Calculated properties

formula & space group & functional & remark & magnetic moment per atom [Bohr magnetons per atom] \\
\hline
Li2Hg3 & P4/mbm & PBEsol & - & 0.00 \\
TlPb2YTe4 & P2/m & r2SCAN+rVV10 & - & 0.00 \\
Sb5Te4 & C2/m & r2SCAN & - & 0.00 \\
Na2Be(N3)N & P21/c & r2SCAN & - & 0.00 \\
K2FeGaTe4 & I-42m & r2SCAN+rVV10 & - & 0.00 \\
YLa & No. 123 & r2SCAN & - & 0.00 \\
NbNaCl6 & No. 146 & r2SCAN+rVV10 & - & 0.00 \\
TlK3Cl4 & No. 221 & optB86b-vdW & - & 0.00 \\
CuHf2Se4Br & P-3m1 & HSE06+D3 & - & 0.00 \\
BiCd3Ca4 & No. 123 & PBE & - & 0.00 \\
LiTe7 & Pm-3m & r2SCAN+rVV10 & - & 0.00 \\
C11b CuZr2 & - & r2SCAN+rVV10 & - & 0.00 \\
RuSb & No. 62 & r2SCAN & - & 0.00 \\
In4ZnAg & No. 97 & r2SCAN & - & 0.00 \\
LiLaSb2 & I4/mmm & r2SCAN & - & 0.00 \\
RbI3 & Cmcm & rev-vdW-DF2 & - & 0.00 \\
ScCa2AsS2 & No. 139 & r2SCAN & - & 0.00 \\
TaHS2 & P63/mmc & rev-vdW-DF2 & - & 0.00 \\
ScYS2 & No. 227 & PBEsol & - & 0.00 \\
RhZrP & No. 216 & r2SCAN & - & 0.00 \\
Sm2ZnGe2 & P4/mbm & r2SCAN & 4f moments left out & 0.00 \\
Pt2Mg3 & No. 191 & r2SCAN+rVV10 & - & 0.00 \\
Cr4Se5Br2 & No. 12 & r2SCAN+rVV10 & - & 0.00 \\
KBiP2Se6 & P21 & r2SCAN+rVV10 & - & 0.00 \\